scalar-relativistic r²SCAN gives a neutral In atom interacting with a neutral Os atom in vacuum (lowest unrestricted SCF solution located) a number of unpaired electrons (n_α − n_β) at r = 1 Å of 1, a number of unpaired electrons (n_α − n_β) at r = 1.1 Å of 1, a number of unpaired electrons (n_α − n_β) at r = 1.2 Å of 1, a number of unpaired electrons (n_α − n_β) at r = 1.3 Å of 1, a number of unpaired electrons (n_α − n_β) at r = 1.4 Å of 1 and a number of unpaired electrons (n_α − n_β) at r = 1.5 Å of 1.

scalar-relativistic r²SCAN gives a neutral Ti atom interacting with a neutral Ni atom in vacuum (lowest unrestricted SCF solution located) a number of unpaired electrons (n_α − n_β) at r = 0.8 Å of 2, a number of unpaired electrons (n_α − n_β) at r = 0.9 Å of 2, a number of unpaired electrons (n_α − n_β) at r = 1 Å of 2, a number of unpaired electrons (n_α − n_β) at r = 1.1 Å of 2, a number of unpaired electrons (n_α − n_β) at r = 1.2 Å of 2 and a number of unpaired electrons (n_α − n_β) at r = 1.3 Å of 2.

scalar-relativistic r²SCAN gives a neutral Be atom interacting with a neutral Fe atom in vacuum (lowest unrestricted SCF solution located) a number of unpaired electrons (n_α − n_β) at r = 0.1 Å of 0.00, a number of unpaired electrons (n_α − n_β) at r = 0.125 Å of 0.00, a number of unpaired electrons (n_α − n_β) at r = 0.15 Å of 0.00, a number of unpaired electrons (n_α − n_β) at r = 0.2 Å of 0.00, a number of unpaired electrons (n_α − n_β) at r = 0.25 Å of 0.00 and a number of unpaired electrons (n_α − n_β) at r = 0.3 Å of 0.00.

scalar-relativistic Hartree-Fock gives a neutral Pb atom interacting with a neutral Bi atom in vacuum (lowest unrestricted SCF solution located) (remark: unlike r2SCAN's) a number of unpaired electrons (n_α − n_β) at r = 0.9 Å of 3.

scalar-relativistic r²SCAN predicts that a neutral H atom interacting with a neutral Ti atom in vacuum (lowest unrestricted SCF solution located) has a number of unpaired electrons (n_α − n_β) at r = 0.6 Å of 3, a number of unpaired electrons (n_α − n_β) at r = 0.9 Å of 3, a number of unpaired electrons (n_α − n_β) at r = 1 Å of 3, a number of unpaired electrons (n_α − n_β) at r = 1.1 Å of 3, a number of unpaired electrons (n_α − n_β) at r = 1.2 Å of 3 and a number of unpaired electrons (n_α − n_β) at r = 1.3 Å of 3.

scalar-relativistic r²SCAN gives an isolated pair of neutral Sr and Ag atoms (lowest electronic state found, spin-unrestricted) (remark: spin-contaminated, so the true ground state's may differ) a number of unpaired electrons (n_α − n_β) at r = 0.4 Å of 1.

scalar-relativistic r²SCAN gives a neutral Cr atom interacting with a neutral In atom in vacuum (lowest unrestricted SCF solution located) a number of unpaired electrons (n_α − n_β) at r = 0.7 Å of 1, a number of unpaired electrons (n_α − n_β) at r = 0.8 Å of 1, a number of unpaired electrons (n_α − n_β) at r = 0.9 Å of 1, a number of unpaired electrons (n_α − n_β) at r = 1 Å of 3, a number of unpaired electrons (n_α − n_β) at r = 1.1 Å of 3 and a number of unpaired electrons (n_α − n_β) at r = 1.2 Å of 5.

scalar-relativistic r²SCAN predicts that a neutral O atom interacting with a neutral Mn atom in vacuum (lowest unrestricted SCF solution located) has a number of unpaired electrons (n_α − n_β) at r = 0.4 Å of 3, a number of unpaired electrons (n_α − n_β) at r = 0.45 Å of 1, a number of unpaired electrons (n_α − n_β) at r = 0.5 Å of 1, a number of unpaired electrons (n_α − n_β) at r = 0.6 Å of 1, a number of unpaired electrons (n_α − n_β) at r = 0.7 Å of 1 and a number of unpaired electrons (n_α − n_β) at r = 0.8 Å of 1.

scalar-relativistic Hartree-Fock gives a neutral Xe atom interacting with a neutral Ta atom in vacuum (lowest unrestricted SCF solution located) (remark: unlike r2SCAN's) a number of unpaired electrons (n_α − n_β) at r = 0.5 Å of 3, a number of unpaired electrons (n_α − n_β) at r = 0.9 Å of 3, a number of unpaired electrons (n_α − n_β) at r = 1 Å of 3, a number of unpaired electrons (n_α − n_β) at r = 1.3 Å of 5, a number of unpaired electrons (n_α − n_β) at r = 1.4 Å of 5 and a number of unpaired electrons (n_α − n_β) at r = 1.5 Å of 5.

scalar-relativistic MP2 predicts that a neutral S atom interacting with a neutral V atom in vacuum (lowest unrestricted SCF solution located) (remark: unlike r2SCAN's) has a number of unpaired electrons (n_α − n_β) at r = 0.2 Å of 1, a number of unpaired electrons (n_α − n_β) at r = 0.8 Å of 1, a number of unpaired electrons (n_α − n_β) at r = 0.9 Å of 1, a number of unpaired electrons (n_α − n_β) at r = 1.3 Å of 1 and a number of unpaired electrons (n_α − n_β) at r = 1.4 Å of 1.

scalar-relativistic r²SCAN predicts that an isolated pair of neutral Zr and Sn atoms (lowest electronic state found, spin-unrestricted) has a number of unpaired electrons (n_α − n_β) at r = 2.4 Å of 4.

scalar-relativistic r²SCAN predicts that a neutral Na atom interacting with a neutral Ba atom in vacuum (lowest unrestricted SCF solution located) has a number of unpaired electrons (n_α − n_β) at r = 0.2 Å of 1, a number of unpaired electrons (n_α − n_β) at r = 0.25 Å of 1, a number of unpaired electrons (n_α − n_β) at r = 0.3 Å of 1, a number of unpaired electrons (n_α − n_β) at r = 0.35 Å of 1, a number of unpaired electrons (n_α − n_β) at r = 0.4 Å of 1 and a number of unpaired electrons (n_α − n_β) at r = 0.45 Å of 3.

scalar-relativistic LDA predicts that a neutral S atom interacting with a neutral Tl atom in vacuum (lowest unrestricted SCF solution located) (remark: unlike r2SCAN's) has a number of unpaired electrons (n_α − n_β) at r = 0.3 Å of 1.

scalar-relativistic CCSD(T) gives an isolated pair of neutral Al and As atoms (lowest electronic state found, spin-unrestricted) (remark: unlike r2SCAN's) a number of unpaired electrons (n_α − n_β) at r = 0.3 Å of 0.00 and a number of unpaired electrons (n_α − n_β) at r = 0.35 Å of 0.00.

scalar-relativistic r²SCAN gives an isolated pair of neutral B and V atoms (lowest electronic state found, spin-unrestricted) (remark: spin-contaminated, so the true ground state's may differ) a number of unpaired electrons (n_α − n_β) at r = 0.4 Å of 0.00, a number of unpaired electrons (n_α − n_β) at r = 0.45 Å of 0.00, a number of unpaired electrons (n_α − n_β) at r = 0.5 Å of 0.00, a number of unpaired electrons (n_α − n_β) at r = 0.6 Å of 0.00, a number of unpaired electrons (n_α − n_β) at r = 0.7 Å of 0.00 and a number of unpaired electrons (n_α − n_β) at r = 0.8 Å of 0.00.

scalar-relativistic Hartree-Fock gives a neutral Ti atom interacting with a neutral Rh atom in vacuum (lowest unrestricted SCF solution located) (remark: unlike r2SCAN's) a number of unpaired electrons (n_α − n_β) at r = 0.45 Å of 3.

scalar-relativistic r²SCAN gives a neutral Sb atom interacting with a neutral Re atom in vacuum (lowest unrestricted SCF solution located) a number of unpaired electrons (n_α − n_β) at r = 0.4 Å of 2, a number of unpaired electrons (n_α − n_β) at r = 0.5 Å of 2, a number of unpaired electrons (n_α − n_β) at r = 0.6 Å of 0.00, a number of unpaired electrons (n_α − n_β) at r = 0.7 Å of 0.00, a number of unpaired electrons (n_α − n_β) at r = 0.8 Å of 0.00 and a number of unpaired electrons (n_α − n_β) at r = 0.9 Å of 0.00.

scalar-relativistic PBE0 predicts that a neutral W atom interacting with a neutral Pt atom in vacuum (lowest unrestricted SCF solution located) (remark: unlike r2SCAN's) has a number of unpaired electrons (n_α − n_β) at r = 0.7 Å of 6.

scalar-relativistic Hartree-Fock predicts that an isolated pair of neutral P and W atoms (lowest electronic state found, spin-unrestricted) (remark: unlike r2SCAN's) has a number of unpaired electrons (n_α − n_β) at r = 1.2 Å of 5 and a number of unpaired electrons (n_α − n_β) at r = 1.3 Å of 5.

scalar-relativistic MP2 gives a neutral K atom interacting with a neutral Lu atom in vacuum (lowest unrestricted SCF solution located) (remark: unlike r2SCAN's) a number of unpaired electrons (n_α − n_β) at r = 1.1 Å of 2, a number of unpaired electrons (n_α − n_β) at r = 1.2 Å of 2, a number of unpaired electrons (n_α − n_β) at r = 1.3 Å of 2 and a number of unpaired electrons (n_α − n_β) at r = 1.4 Å of 2.

scalar-relativistic r²SCAN predicts that a neutral Ti atom interacting with a neutral I atom in vacuum (lowest unrestricted SCF solution located) (remark: spin-contaminated, so the true ground state's may differ) has a number of unpaired electrons (n_α − n_β) at r = 0.25 Å of 1, a number of unpaired electrons (n_α − n_β) at r = 0.3 Å of 1 and a number of unpaired electrons (n_α − n_β) at r = 0.35 Å of 1.

scalar-relativistic Hartree-Fock predicts that an isolated pair of neutral Mn and Ag atoms (lowest electronic state found, spin-unrestricted) (remark: unlike r2SCAN's) has a number of unpaired electrons (n_α − n_β) at r = 0.5 Å of 4, a number of unpaired electrons (n_α − n_β) at r = 1.2 Å of 4 and a number of unpaired electrons (n_α − n_β) at r = 1.4 Å of 6.

scalar-relativistic r²SCAN gives a neutral Be atom interacting with a neutral Hg atom in vacuum (lowest unrestricted SCF solution located) a number of unpaired electrons (n_α − n_β) at r = 0.45 Å of 2, a number of unpaired electrons (n_α − n_β) at r = 0.5 Å of 2, a number of unpaired electrons (n_α − n_β) at r = 0.6 Å of 2, a number of unpaired electrons (n_α − n_β) at r = 0.7 Å of 2, a number of unpaired electrons (n_α − n_β) at r = 0.8 Å of 2 and a number of unpaired electrons (n_α − n_β) at r = 0.9 Å of 2.

scalar-relativistic CCSD(T) gives a neutral Kr atom interacting with a neutral Pt atom in vacuum (lowest unrestricted SCF solution located) (remark: unlike r2SCAN's) a number of unpaired electrons (n_α − n_β) at r = 2.6 Å of 0.00.